{"formula": "α-cristobalite SiO2(101) with 4.9 Q³ silanols/nm²", "case": "C atom (in a molecule with no bond to the surface; bonded to 2 H, N and C; one of 2 alike) of intact adsorbed SiMe3(NEt2), surface coverage 0.61 nm⁻²", "xc": "HSE06 ΔSCF on r2SCAN+rVV10 geometries", "remark": "not checked against measurements", "core-level C 1s binding-energy shift (relative to C bonded to 2 H, N and C in gaseous SiMe3(NEt2)) [eV]": -0.01}
{"formula": "dissociative electron attachment to gas-phase POF yielding O⁻ and PF", "xc": "ωB97M-V//ωB97X-D3(BJ)", "remark": "not checked against measurements", "thermodynamic threshold (T = 0 K) [eV]": 5.68}
{"formula": "the aqueous oxidation of the Ge-Si bond of Ge(SiH3)(OH)2-SiH3 (a cluster model of SiGe) by H2SO5", "case": "3 further explicit waters, etchant at 1 mol/L, its parts already together, multistep oxidation", "xc": "LC-ωPBE-D3(BJ)/SMD//B3LYP-D4", "remark": "this method missed its lab check; the change with temperature is unreliable; a lower path may exist; ωB97M-V's barriers for Ge and SiGe are far above those from measured etch rates", "base-10 logarithm of the per-bond Eyring rate in s⁻¹ at 80 °C and a pre-associated etchant concentration of 1 mol L⁻¹": -5.2, "base-10 logarithm of the per-bond Eyring rate in s⁻¹ at 130 °C and a pre-associated etchant concentration of 1 mol L⁻¹": -4.1}
{"formula": "amorphous HfO2 layer between (001)-oriented Ti3AlC electrodes", "case": "Al atom (bonded to 1 O at 1.83 Å and 6 Ti at 2.71 to 3.16 Å; in the electrode's outer plane) in a stack", "xc": "r2SCAN ΔSCF", "remark": "atoms' shifts narrowly missed their lab check; one small model of the interface; the stack's own moments are left out; the frozen core made Al's shifts 12% off in test molecules", "Al 2p core-level shift (CLS) with respect to the mean line inside the electrode [eV]": 0.51}
{"formula": "diamond(111) with each topmost C atom bonded to one H atom", "case": "band of the C-H stretch of CH bonded to three C (3 modes per cell) at the reacting site after the step C-H* + SiMe3(NMe2) → C-SiMe3* + HNMe2, 0.9 nm² supercell", "xc": "rev-vdW-DF2", "remark": "the product may have lower forms", "average length of the bonds undergoing the stretching vibration [Å]": 1.098}
{"formula": "a single Au adatom on bare TiN(111), ending in Ti", "case": "unreacted with the surface", "xc": "PBEsol", "remark": "the same calculation in r2SCAN+rVV10 missed its lab check; the program warned about an electronic state; the slab's magnetism may be an artefact", "Eb = E_slab + E_atom − E_slab+atom [eV]": 4.52}
{"formula": "freestanding (110)-oriented monoclinic HfO2 (P21/c) thin film with a thickness of 10 cation layers", "case": "nothing adsorbed on either face", "xc": "one-shot HSE06 on r2SCAN+rVV10 orbitals and geometries", "remark": "not checked against measurements; the k-mesh can miss a band edge", "VBM depth below the mean vacuum level of the two faces [eV]": 6.83, "χ (mean of both faces) [eV]": 1.51, "computed bandgap (counting any surface states) [eV]": 5.3}
{"formula": "low-density a-InGaZnO4 model with ρ = 5.24 g·cm⁻³", "case": "Zn atom (bonded to 4 O; 2.91 Å from the defect) at interstitial H (charge -1; as H on metal; nearest metals Zn at 1.7 Å, Zn at 1.8 Å, Zn at 2.9 Å, In at 3.0 Å and Ga at 3.6 Å)", "xc": "r2SCAN", "remark": "such values missed their lab check; a learned potential made the glass; usually not the lowest form at this charge; includes a lasting rearrangement of the glass", "⁶⁷Zn C_Q [MHz]": 23.5, "quadrupolar asymmetry parameter ηQ": 0.49}
{"formula": "splitting of chemisorbed C2H5 into adsorbed CH3CH and a hydrogen adatom on Si-terminated NiSi2(111)", "xc": "harmonic transition-state theory on RPBE//rev-vdW-DF2", "log₁₀ of the forward rate constant kf (s⁻¹) at 200 °C": -6.8, "log₁₀ of the forward rate constant kf (s⁻¹) at 300 °C": -3.4, "log₁₀ of the forward rate constant kf (s⁻¹) at 400 °C": -1.1, "log10 kb (s⁻¹ per site, unit coverages) at 300 °C": 6.3}
{"formula": "the gas-phase ion-pair formation e⁻ + Ti(SH)4 → Ti(SH)3⁺ + SH⁻ + e⁻", "xc": "r2SCAN-D4//ωB97X-D3(BJ)", "remark": "not checked against measurements", "thermodynamic threshold (T = 0 K) [eV]": 8.58}
{"formula": "c-C(CHCH2)CCHCHCH/Ru(10-15)", "xc": "rev-vdW-DF2", "remark": "this method missed its lab check", "energy of formation from CH4(g) and H2(g) [eV]": 5.05}
{"formula": "surface reaction SiCl3CH3_ads → SiCl2CH3_ads + Cl_ads on CoSi(100), Co/Si termination", "xc": "rev-vdW-DF2", "remark": "not checked against measurements; an adsorbed state has a lower form, perhaps behind a barrier", "reaction energy at infinite separation of the adsorbed species [eV]": -0.96}
{"formula": "Y on W's site beside a vacancy of S in free-standing monolayer 2H-WS2", "xc": "r2SCAN+rVV10", "remark": "not checked against measurements", "pairing energy (neutral defects, energy cost of separating the pair) [eV]": 0.64}
{"formula": "ScCu2Si2", "sg": "I4/mmm", "case": "(110) surface orientation, in-plane transport direction orthogonal to [1-10], no grain boundaries, purely diffuse surface scattering", "xc": "r2SCAN + a Boltzmann size-effect model", "remark": "not checked against measurements; its bulk resistivity comes from a calculation that missed its lab check", "resistivity at 295 K for a film thickness of 5 nm [uOhm cm]": 27.9, "resistivity at 295 K for a film thickness of 10 nm [uOhm cm]": 19.7, "resistivity at 295 K for a film thickness of 20 nm [uOhm cm]": 15.1}
{"formula": "MgO", "sg": "Fm-3m", "case": "Bi-on-Mg substitution", "xc": "DD-RSH-CAM", "maximum stable charge state [e]": 3, "minimum stable charge q_min [e]": -1}
{"formula": "the aqueous cleavage of the Si-O bond of Si(OSiH3)2(OH)-OSiH3 (a cluster model of SiO2) by water (helped by H2SO4)", "case": "3 further explicit waters, etchant at 1 mol/L, its parts already together, associative path", "xc": "ωB97M-V/SMD//B3LYP-D4", "remark": "this method missed its lab check; in ωB97M-V/SMD it lies below a neighboring minimum, so is no barrier from that side", "G(TS2) − G(separated reactants) for H transfer at 25 °C [kJ/mol]": 66.8}
{"formula": "dissociation of adsorbed CF2C(O)O into adsorbed CFC(O)O and F on Rh(211)", "xc": "rev-vdW-DF2", "remark": "not checked against measurements", "reaction energy at infinite separation of the adsorbed species [eV]": -0.63}
{"formula": "alpha-Al2O3", "sg": "R-3c", "case": "Mg on Al's site next to interstitial H, charge -1, spin 1/2, about C3 symmetry", "xc": "DD-PBE0 on HSE06 geometries", "remark": "this charge is never the stable one", "integrated spin density summed over all Al sites [electrons]": 0.01, "integrated spin density summed over all H sites [electrons]": 0.68, "integrated spin density summed over all Mg sites [electrons]": 0.01, "integrated spin density summed over all O sites [electrons]": 0.30}
{"formula": "the gas-phase dissociative ionization e⁻ + SiH3(Me-amd) → SiH2(Me-amd)⁺ + H + 2 e⁻", "case": "Me-amd: N,N'-dimethylacetamidinato", "xc": "CCSD(T)//ωB97X-D3(BJ)", "remark": "not checked against measurements", "thermodynamic threshold (T = 0 K) [eV]": 8.28}
{"formula": "Hf(HI)(NH)* on Hf/N-terminated HfN(100)", "xc": "rev-vdW-DF2", "remark": "the program warned about an electronic state; some starts fell apart, so it may be short-lived", "shortest Hf-N distance (adsorbate Hf, surface N) [Å]": 2.10, "shortest Hf(adsorbate)–Hf(surface) bond length [Å]": 3.07, "shortest I-Hf distance (adsorbate I, surface Hf) [Å]": 3.35, "shortest N-Hf distance (adsorbate N, surface Hf) [Å]": 2.09, "adsorbate Hf–I bond length [Å]": 2.85, "adsorbate I–H bond length [Å]": 1.94}
{"formula": "threefold-coordinated Ga atom with one dangling bond and three N neighbours, near the interface between SiO2 and the polar faces of GaN", "case": "0.7 Å into the GaN from interface 1, the Ga face, (0001), of GaN against SiO2, total charge 0, reaction: Ga• + H2O → Ga-OH + H", "xc": "HSE06", "remark": "one path at one site in one model; the dangling bond's spin starts on another atom; the released atom ends up bonded, not free; not checked against measurements", "energy change from the isolated neutral dangling bond and gaseous H2O to the initial state [eV]": -1.25}
{"formula": "product complex of the gas-phase ligand exchange BCl3 + Al(N(CH3)2)3 → BCl2N(CH3)2 + Al(N(CH3)2)2Cl", "case": "calculated as a singlet", "xc": "ωB97X-D3(BJ)", "entropy with respect to the infinitely separated reactants (298 K, 1 bar) [J/(mol K)]": -215.9, "B–N bond length (additional bond between the reactants) [Å]": 1.61, "B-N Mayer bond order (extra bond between the reactants)": 0.84, "total Hirshfeld charge of the reactant 1 fragment [e]": -0.37}
{"formula": "reaction SiH3Cl* → SiH3* + Cl* on Ru/Si-terminated CsCl-type RuSi(110)", "xc": "RPBE//rev-vdW-DF2", "remark": "the saddle has no imaginary mode on a rigid slab; it probably has a faster way to split", "activation barrier relative to the adsorbed reactant [eV]": 1.01, "transition-state energy referenced to the vapour-phase reactant [eV]": 0.08}
{"formula": "a-Si:H with 10 at.% H (H12Si108 model)", "case": "reaction Si-Si + H2 → Si-H + H-Si of one molecule with one Si-Si bond, lowest among the bonds of this kind examined", "xc": "PBE0-D3(BJ) on r2SCAN+rVV10 geometries", "remark": "barely checked against measurements; a learned potential made the glass; some cells of the glass have a lower form; probably about 0.2 eV too low, to judge by coupled cluster on molecules", "energy of the transition state with respect to the separated reactants (free molecule and glass) [eV]": 0.88}